First-principles data

Within DFT-r2SCAN, UCaBa2O6 in No. 14 (temperature: 300) is found to have a lattice thermal conductivity in its best direction at 300 K by the Boltzmann equation in r2SCAN of 1.80 W/(m K), a lattice thermal conductivity in its worst direction at 300 K by the Boltzmann equation in r2SCAN of 1.43 W/(m K), a ratio of the best direction's lattice thermal conductivity to the worst's at 300 K by the Boltzmann equation in r2SCAN of 1.26, a mean lattice thermal conductivity with one isotope of each element at 300 K by the Boltzmann equation in r2SCAN of 1.62 W/(m K), a mean width of the phonons, as a share of their frequency, in r2SCAN at 300 K of 4.2 % and a share of the lattice thermal conductivity that is tunnelling between modes in r2SCAN at 300 K of 22 %.
vaterite-type HoBO3 in No. 15 (temperature: 300) was studied in DFT-r2SCAN, where its lattice thermal conductivity in its best direction at 300 K by the Boltzmann equation in r2SCAN equals 7.23 W/(m K), its mean lattice thermal conductivity with one isotope of each element at 300 K by the Boltzmann equation in r2SCAN equals 6.17 W/(m K), its share of the heat-carrying phonons' scattering that is by four-phonon collisions at 300 K by the Boltzmann equation in r2SCAN equals 5 % and its free path beyond which half of the heat is carried at 300 K by the Boltzmann equation in r2SCAN equals 94.2 nm.
Within r²SCAN+rVV10, LiSi2P5 in No. 12 (temperature: 300) is found to have a lattice thermal conductivity in its best direction at 300 K by the Boltzmann equation in r2SCAN of 32.95 W/(m K), a lattice thermal conductivity in r2SCAN with dispersion forces at 300 K in the worst direction of 2.44 W/(m K), a ratio of the lattice thermal conductivity in r2SCAN with dispersion forces at 300 K in the best direction to that in the worst of 13.5, a mean lattice thermal conductivity with one isotope of each element at 300 K by the Boltzmann equation in r2SCAN of 14.05 W/(m K), a mean width of the phonons, as a share of their frequency, in r2SCAN with dispersion forces at 300 K of 1.2 % and a share of the lattice thermal conductivity that is tunnelling between modes at 300 K by the Boltzmann equation in r2SCAN of 1 %.
RhAlO3 in No. 194 (temperature: 300, grain: 20) was studied in DFT-r2SCAN, where its lattice thermal conductivity in its best direction at 300 K by the Boltzmann equation in r2SCAN equals 128.35 W/(m K), its lattice thermal conductivity in its worst direction at 300 K by the Boltzmann equation in r2SCAN equals 40.10 W/(m K), its ratio of the best direction's lattice thermal conductivity to the worst's at 300 K by the Boltzmann equation in r2SCAN equals 3.20, its mean lattice thermal conductivity with one isotope of each element at 300 K by the Boltzmann equation in r2SCAN equals 99.07 W/(m K), its mean width of the phonons, as a share of their frequency, at 300 K by the Boltzmann equation in r2SCAN equals 0.4 % and its share of the lattice thermal conductivity that is tunnelling between modes at 300 K by the Boltzmann equation in r2SCAN equals 0.0 %.
ThBaO3 in No. 62 (temperature: 300) was studied in DFT-r2SCAN, where its lattice thermal conductivity in its best direction at 300 K by the Boltzmann equation in r2SCAN equals 2.43 W/(m K), its lattice thermal conductivity in its worst direction at 300 K by the Boltzmann equation in r2SCAN equals 2.29 W/(m K), its ratio of the best direction's lattice thermal conductivity to the worst's at 300 K by the Boltzmann equation in r2SCAN equals 1.06, its mean lattice thermal conductivity with one isotope of each element at 300 K by the Boltzmann equation in r2SCAN equals 2.38 W/(m K), its mean width of the phonons, as a share of their frequency, at 300 K by the Boltzmann equation in r2SCAN equals 4.7 % and its share of the lattice thermal conductivity that is tunnelling between modes at 300 K by the Boltzmann equation in r2SCAN equals 15 %.
Ac2Br5Cl in No. 38 (temperature: 300) was studied in r²SCAN+rVV10, where its lattice thermal conductivity in its best direction at 300 K by the Boltzmann equation in r2SCAN equals 1.67 W/(m K), its lattice thermal conductivity in its worst direction at 300 K by the Boltzmann equation in r2SCAN equals 0.52 W/(m K), its ratio of the best direction's lattice thermal conductivity to the worst's at 300 K by the Boltzmann equation in r2SCAN equals 3.18, its mean lattice thermal conductivity with one isotope of each element at 300 K by the Boltzmann equation in r2SCAN equals 1.28 W/(m K), its mean width of the phonons, as a share of their frequency, at 300 K by the Boltzmann equation in r2SCAN equals 2.8 % and its share of the lattice thermal conductivity that is tunnelling between modes at 300 K by the Boltzmann equation in r2SCAN equals 8 %.
Within DFT-r2SCAN, ReNaN2 in No. 187 (temperature: 300) is found to have a lattice thermal conductivity in its best direction at 300 K by the Boltzmann equation in r2SCAN of 101.69 W/(m K), a lattice thermal conductivity in r2SCAN at 300 K in the worst direction of 9.72 W/(m K), a ratio of the lattice thermal conductivity in r2SCAN at 300 K in the best direction to that in the worst of 10.5, a mean lattice thermal conductivity with one isotope of each element at 300 K by the Boltzmann equation in r2SCAN of 72.03 W/(m K), a mean width of the phonons, as a share of their frequency, in r2SCAN at 300 K of 0.5 % and a share of the heat-carrying phonons' scattering that is by four-phonon collisions at 300 K by the Boltzmann equation in r2SCAN of 11 %.
Cu2TaRb5P4 in No. 2 (temperature: 300) was studied in DFT-r2SCAN, where its lattice thermal conductivity in its best direction at 300 K by the Boltzmann equation in r2SCAN equals 0.75 W/(m K), its mean lattice thermal conductivity with one isotope of each element at 300 K by the Boltzmann equation in r2SCAN equals 0.56 W/(m K), its share of the heat-carrying phonons' scattering that is by four-phonon collisions at 300 K by the Boltzmann equation in r2SCAN equals 9 % and its free path beyond which half of the heat is carried at 300 K by the Boltzmann equation in r2SCAN equals 13.6 nm.
SrCa2I6 in P-31m (temperature: 300) was studied in r²SCAN+rVV10, where its lattice thermal conductivity in its best direction at 300 K by the Boltzmann equation in r2SCAN equals 0.66 W/(m K), its lattice thermal conductivity in its worst direction at 300 K by the Boltzmann equation in r2SCAN equals 0.66 W/(m K), its ratio of the best direction's lattice thermal conductivity to the worst's at 300 K by the Boltzmann equation in r2SCAN equals 1.00, its mean lattice thermal conductivity with one isotope of each element at 300 K by the Boltzmann equation in r2SCAN equals 0.66 W/(m K), its mean width of the phonons, as a share of their frequency, at 300 K by the Boltzmann equation in r2SCAN equals 3.8 % and its share of the lattice thermal conductivity that is tunnelling between modes at 300 K by the Boltzmann equation in r2SCAN equals 19 %.
Within DFT-r2SCAN, Rh2O3(II)-type Al2O3 (temperature: 300) is found to have a lattice thermal conductivity in its best direction at 300 K by the Boltzmann equation in r2SCAN of 23.41 W/(m K), a mean width of the phonons, as a share of their frequency, in r2SCAN at 300 K of 0.9 %, a share of the heat-carrying phonons' scattering that is by four-phonon collisions at 300 K by the Boltzmann equation in r2SCAN of 3 % and a free path beyond which half of the heat is carried at 300 K by the Boltzmann equation in r2SCAN of 30.4 nm.
Within DFT-r2SCAN, Ruddlesden-Popper ZrBa2O4 is found to have a lattice thermal conductivity in its best direction at 300 K by the Boltzmann equation in r2SCAN of 3.93 W/(m K), a free path beyond which half of the heat is carried at 300 K by the Boltzmann equation in r2SCAN of 10.8 nm, a mean lattice thermal conductivity with one isotope of each element at 300 K by the Boltzmann equation in r2SCAN of 3.63 W/(m K) and a share of the heat-carrying phonons' scattering that is by four-phonon collisions at 300 K by the Boltzmann equation in r2SCAN of 18 %.
Dy2OS2 in No. 62 (temperature: 300, grain: 5) was studied in DFT-r2SCAN, where its lattice thermal conductivity in its best direction at 300 K by the Boltzmann equation in r2SCAN equals 7.00 W/(m K), its mean lattice thermal conductivity with one isotope of each element at 300 K by the Boltzmann equation in r2SCAN equals 4.39 W/(m K), its share of the heat-carrying phonons' scattering that is by four-phonon collisions at 300 K by the Boltzmann equation in r2SCAN equals 5 % and its free path beyond which half of the heat is carried at 300 K by the Boltzmann equation in r2SCAN equals 44.4 nm.
Within DFT-r2SCAN, Na2Si2O5 in No. 33 is found to have a lattice thermal conductivity in its best direction at 300 K by the Boltzmann equation in r2SCAN of 4.58 W/(m K), a free path beyond which half of the heat is carried at 300 K by the Boltzmann equation in r2SCAN of 13.6 nm, a mean lattice thermal conductivity with one isotope of each element at 300 K by the Boltzmann equation in r2SCAN of 3.14 W/(m K) and a share of the heat-carrying phonons' scattering that is by four-phonon collisions at 300 K by the Boltzmann equation in r2SCAN of 13 %.
antiperovskite BiSr3N (temperature: 300) was studied in r²SCAN+rVV10, where its lattice thermal conductivity in its best direction at 300 K by the Boltzmann equation in r2SCAN equals 3.08 W/(m K), its mean lattice thermal conductivity with one isotope of each element at 300 K by the Boltzmann equation in r2SCAN equals 3.09 W/(m K), its share of the heat-carrying phonons' scattering that is by four-phonon collisions at 300 K by the Boltzmann equation in r2SCAN equals 15 % and its free path beyond which half of the heat is carried at 300 K by the Boltzmann equation in r2SCAN equals 7.3 nm.
Within DFT-r2SCAN, BaMg2Ga2N4 in P4/m (temperature: 300) is found to have a lattice thermal conductivity in its best direction at 300 K by the Boltzmann equation in r2SCAN of 12.31 W/(m K), a mean lattice thermal conductivity with one isotope of each element at 300 K by the Boltzmann equation in r2SCAN of 7.78 W/(m K), a share of the heat-carrying phonons' scattering that is by four-phonon collisions at 300 K by the Boltzmann equation in r2SCAN of 6 % and a free path beyond which half of the heat is carried at 300 K by the Boltzmann equation in r2SCAN of 55.1 nm.
Ce2N2Te in No. 139 (temperature: 300) was studied in DFT-r2SCAN, where its lattice thermal conductivity in its best direction at 300 K by the Boltzmann equation in r2SCAN equals 10.92 W/(m K), its lattice thermal conductivity in r2SCAN at 300 K in the worst direction equals 3.04 W/(m K), its ratio of the lattice thermal conductivity in r2SCAN at 300 K in the best direction to that in the worst equals 3.6, its mean lattice thermal conductivity with one isotope of each element at 300 K by the Boltzmann equation in r2SCAN equals 8.43 W/(m K), its mean width of the phonons, as a share of their frequency, in r2SCAN at 300 K equals 1.5 % and its share of the lattice thermal conductivity that is tunnelling between modes at 300 K by the Boltzmann equation in r2SCAN equals 1 %.
Within DFT-r2SCAN, USr2N3Br in No. 194 (temperature: 300) is found to have a lattice thermal conductivity in its best direction at 300 K by the Boltzmann equation in r2SCAN of 6.48 W/(m K), a mean lattice thermal conductivity with one isotope of each element at 300 K by the Boltzmann equation in r2SCAN of 4.94 W/(m K), a share of the heat-carrying phonons' scattering that is by four-phonon collisions at 300 K by the Boltzmann equation in r2SCAN of 9 % and a free path beyond which half of the heat is carried at 300 K by the Boltzmann equation in r2SCAN of 31.8 nm.
NaYTiO4 in P-421m (temperature: 300) was studied in DFT-r2SCAN, where its lattice thermal conductivity in its best direction at 300 K by the Boltzmann equation in r2SCAN equals 2.94 W/(m K), its mean lattice thermal conductivity with one isotope of each element at 300 K by the Boltzmann equation in r2SCAN equals 2.47 W/(m K), its share of the heat-carrying phonons' scattering that is by four-phonon collisions at 300 K by the Boltzmann equation in r2SCAN equals 15 % and its free path beyond which half of the heat is carried at 300 K by the Boltzmann equation in r2SCAN equals 15.3 nm.
Al2NiSrO6 in No. 162 (temperature: 300) was studied in r²SCAN+U, where its lattice thermal conductivity in its best direction at 300 K by the Boltzmann equation in r2SCAN equals 28.90 W/(m K), its lattice thermal conductivity in r2SCAN at 300 K in the worst direction equals 12.64 W/(m K), its ratio of the lattice thermal conductivity in r2SCAN at 300 K in the best direction to that in the worst equals 2.3, its mean lattice thermal conductivity with one isotope of each element at 300 K by the Boltzmann equation in r2SCAN equals 23.93 W/(m K), its mean width of the phonons, as a share of their frequency, at 300 K by the Boltzmann equation in r2SCAN equals 0.6 % and its free path beyond which half of the heat is carried at 300 K by the Boltzmann equation in r2SCAN equals 30.9 nm.
Within r²SCAN+rVV10, KRbBr2 in No. 225 (temperature: 300) is found to have a lattice thermal conductivity in its best direction at 300 K by the Boltzmann equation in r2SCAN of 1.02 W/(m K), a lattice thermal conductivity in its worst direction at 300 K by the Boltzmann equation in r2SCAN of 1.02 W/(m K), a ratio of the best direction's lattice thermal conductivity to the worst's at 300 K by the Boltzmann equation in r2SCAN of 1.00, a mean lattice thermal conductivity with one isotope of each element at 300 K by the Boltzmann equation in r2SCAN of 1.03 W/(m K), a mean width of the phonons, as a share of their frequency, at 300 K by the Boltzmann equation in r2SCAN of 6.1 % and a free path beyond which half of the heat is carried at 300 K by the Boltzmann equation in r2SCAN of 4.9 nm.
stannite-type GaZn2CuS4 (temperature: 300) was studied in DFT-r2SCAN, where its lattice thermal conductivity in its best direction at 300 K by the Boltzmann equation in r2SCAN equals 16.42 W/(m K), its lattice thermal conductivity in its worst direction at 300 K by the Boltzmann equation in r2SCAN equals 15.71 W/(m K), its ratio of the best direction's lattice thermal conductivity to the worst's at 300 K by the Boltzmann equation in r2SCAN equals 1.04, its mean lattice thermal conductivity with one isotope of each element at 300 K by the Boltzmann equation in r2SCAN equals 16.18 W/(m K), its mean width of the phonons, as a share of their frequency, at 300 K by the Boltzmann equation in r2SCAN equals 2.3 % and its share of the lattice thermal conductivity that is tunnelling between modes at 300 K by the Boltzmann equation in r2SCAN equals 1 %.
YRbO2 in No. 166 (temperature: 300) was studied in DFT-r2SCAN, where its lattice thermal conductivity in its best direction at 300 K by the Boltzmann equation in r2SCAN equals 9.19 W/(m K), its mean lattice thermal conductivity with one isotope of each element at 300 K by the Boltzmann equation in r2SCAN equals 7.78 W/(m K), its share of the heat-carrying phonons' scattering that is by four-phonon collisions at 300 K by the Boltzmann equation in r2SCAN equals 13 % and its free path beyond which half of the heat is carried at 300 K by the Boltzmann equation in r2SCAN equals 15.0 nm.
BaB8O6 in No. 12 (temperature: 300) was studied in DFT-r2SCAN, where its lattice thermal conductivity in its best direction at 300 K by the Boltzmann equation in r2SCAN equals 5.71 W/(m K), its lattice thermal conductivity in r2SCAN at 300 K in the worst direction equals 1.81 W/(m K), its ratio of the lattice thermal conductivity in r2SCAN at 300 K in the best direction to that in the worst equals 3.2, its mean lattice thermal conductivity with one isotope of each element at 300 K by the Boltzmann equation in r2SCAN equals 4.32 W/(m K), its mean width of the phonons, as a share of their frequency, in r2SCAN at 300 K equals 4.1 % and its share of the lattice thermal conductivity that is tunnelling between modes at 300 K by the Boltzmann equation in r2SCAN equals 10 %.
KTeSe in No. 122 (temperature: 300) was studied in r²SCAN+rVV10, where its lattice thermal conductivity in its best direction at 300 K by the Boltzmann equation in r2SCAN equals 0.37 W/(m K), its mean lattice thermal conductivity with one isotope of each element at 300 K by the Boltzmann equation in r2SCAN equals 0.34 W/(m K), its share of the heat-carrying phonons' scattering that is by four-phonon collisions at 300 K by the Boltzmann equation in r2SCAN equals 18 % and its free path beyond which half of the heat is carried at 300 K by the Boltzmann equation in r2SCAN equals 10.1 nm.
Within DFT-r2SCAN, Rh2BeO4 in No. 62 (temperature: 300, grain: 20) is found to have a lattice thermal conductivity in its best direction at 300 K by the Boltzmann equation in r2SCAN of 74.07 W/(m K), a mean lattice thermal conductivity with one isotope of each element at 300 K by the Boltzmann equation in r2SCAN of 67.38 W/(m K), a share of the heat-carrying phonons' scattering that is by four-phonon collisions at 300 K by the Boltzmann equation in r2SCAN of 1 % and a free path beyond which half of the heat is carried at 300 K by the Boltzmann equation in r2SCAN of 208.2 nm.
chalcopyrite GaCuS2 (temperature: 300) was studied in DFT-r2SCAN, where its lattice thermal conductivity in its best direction at 300 K by the Boltzmann equation in r2SCAN equals 12.00 W/(m K), its mean lattice thermal conductivity with one isotope of each element at 300 K by the Boltzmann equation in r2SCAN equals 11.14 W/(m K), its share of the heat-carrying phonons' scattering that is by four-phonon collisions at 300 K by the Boltzmann equation in r2SCAN equals 13 % and its free path beyond which half of the heat is carried at 300 K by the Boltzmann equation in r2SCAN equals 218.3 nm.
Within r²SCAN+rVV10, HgSrNa2Sb2 in No. 26 (temperature: 300) is found to have a lattice thermal conductivity in its best direction at 300 K by the Boltzmann equation in r2SCAN of 0.56 W/(m K), a mean lattice thermal conductivity with one isotope of each element at 300 K by the Boltzmann equation in r2SCAN of 0.46 W/(m K), a mean width of the phonons, as a share of their frequency, in r2SCAN with dispersion forces at 300 K of 5.8 %, a share of the lattice thermal conductivity that is tunnelling between modes in r2SCAN with dispersion forces at 300 K of 30 %, a share of the heat-carrying phonons' scattering that is by four-phonon collisions at 300 K by the Boltzmann equation in r2SCAN of 15 % and a free path beyond which half of the heat is carried at 300 K by the Boltzmann equation in r2SCAN of 9.3 nm.
Within DFT-r2SCAN, orthorhombic ZrSrO3 in No. 62 is found to have a lattice thermal conductivity in its best direction at 300 K by the Boltzmann equation in r2SCAN of 3.97 W/(m K), a free path beyond which half of the heat is carried at 300 K by the Boltzmann equation in r2SCAN of 20.7 nm, a mean lattice thermal conductivity with one isotope of each element at 300 K by the Boltzmann equation in r2SCAN of 3.87 W/(m K) and a share of the heat-carrying phonons' scattering that is by four-phonon collisions at 300 K by the Boltzmann equation in r2SCAN of 10 %.
K2PtSe2 in Immm (temperature: 300) was studied in DFT-r2SCAN, where its lattice thermal conductivity in its best direction at 300 K by the Boltzmann equation in r2SCAN equals 5.61 W/(m K), its lattice thermal conductivity in r2SCAN at 300 K in the worst direction equals 1.33 W/(m K), its ratio of the lattice thermal conductivity in r2SCAN at 300 K in the best direction to that in the worst equals 4.2, its mean lattice thermal conductivity with one isotope of each element at 300 K by the Boltzmann equation in r2SCAN equals 2.82 W/(m K), its mean width of the phonons, as a share of their frequency, in r2SCAN at 300 K equals 2.5 % and its share of the lattice thermal conductivity that is tunnelling between modes at 300 K by the Boltzmann equation in r2SCAN equals 3 %.
huntite-type TbAl3B4O12 was studied in DFT-r2SCAN, where its lattice thermal conductivity in its best direction at 300 K by the Boltzmann equation in r2SCAN equals 10.33 W/(m K), its free path beyond which half of the heat is carried at 300 K by the Boltzmann equation in r2SCAN equals 22.1 nm, its mean lattice thermal conductivity with one isotope of each element at 300 K by the Boltzmann equation in r2SCAN equals 10.20 W/(m K) and its share of the heat-carrying phonons' scattering that is by four-phonon collisions at 300 K by the Boltzmann equation in r2SCAN equals 7 %.
Within DFT-r2SCAN, RaGeTeO6 in No. 149 (temperature: 300) is found to have a lattice thermal conductivity in its best direction at 300 K by the Boltzmann equation in r2SCAN of 9.52 W/(m K), a lattice thermal conductivity in r2SCAN at 300 K in the worst direction of 3.98 W/(m K), a ratio of the lattice thermal conductivity in r2SCAN at 300 K in the best direction to that in the worst of 2.4, a mean lattice thermal conductivity with one isotope of each element at 300 K by the Boltzmann equation in r2SCAN of 7.78 W/(m K), a mean width of the phonons, as a share of their frequency, at 300 K by the Boltzmann equation in r2SCAN of 1.1 % and a free path beyond which half of the heat is carried at 300 K by the Boltzmann equation in r2SCAN of 22.2 nm.
RhCoCu2O4 in No. 164 (temperature: 300) was studied in DFT-r2SCAN, where its lattice thermal conductivity in its best direction at 300 K by the Boltzmann equation in r2SCAN equals 66.86 W/(m K), its mean lattice thermal conductivity with one isotope of each element at 300 K by the Boltzmann equation in r2SCAN equals 66.38 W/(m K), its share of the heat-carrying phonons' scattering that is by four-phonon collisions at 300 K by the Boltzmann equation in r2SCAN equals 13 % and its free path beyond which half of the heat is carried at 300 K by the Boltzmann equation in r2SCAN equals 88.9 nm.